Calculated properties

compound	system	functional	result
Ba-doped tetragonal (P42/nmc) ZrO2 with Ba on 3.12% of cation sites and compensating vacancies on 1.56% of O sites	epitaxially strained to the (001) plane of the polar phase at -2% biaxial strain, in its own lowest-energy orientation, single Zr31BaO63 SQS	r2SCAN+rVV10	mean Born charge of barium 2.83 e; mean Born charge of zirconium 5.42 e; mean Born charge of oxygen -2.71 e
polar o-Hf0.5Zr0.5O2 with 3.12% of the cations replaced by Ba and 1.56% of the O sites left vacant as compensation	(001) film, in-plane biaxial strain -2%, a single quasi-random Zr16Hf15BaO63 configuration	r2SCAN+rVV10	mean Born charge of barium 2.88 e; mean Born charge of hafnium 5.24 e; mean Born charge of zirconium 5.31 e; mean Born charge of oxygen -2.64 e
monoclinic Hf0.5Zr0.5O2, space group P21/c, doped with barium (6.25% of cation sites) and containing 3.12% compensating oxygen vacancies	epitaxially strained to the (001) plane of the polar phase at -2% biaxial strain, in its own lowest-energy orientation, single Hf15Zr15Ba2O62 SQS	r2SCAN+rVV10	mean Born charge of barium 2.90 e; mean Born charge of hafnium 5.17 e; mean Born charge of zirconium 5.22 e; mean Born charge of oxygen -2.61 e
monoclinic ZrO2, space group P21/c, doped with barium (6.25% of cation sites) and containing 3.12% compensating oxygen vacancies	epitaxially strained to the (001) plane of the polar phase at +2% biaxial strain, in its own lowest-energy orientation, single Zr30Ba2O62 SQS	r2SCAN+rVV10	mean Born charge of barium 2.89 e; mean Born charge of zirconium 5.27 e; mean Born charge of oxygen -2.64 e